Simulation summary

Cr2Co3Sn2 (space group R3m) / CHGNet 0.3.0 (machine-learned potential) / volume 14.7 Å³/atom